MgVI₄ (C2/m), up-up-down spin configuration | LDA+U | maximum site-projected spin moment: 2.734 Bohr magnetons | ΔE vs. the state converged from a ferromagnetic initial guess: 17.31 meV per V atom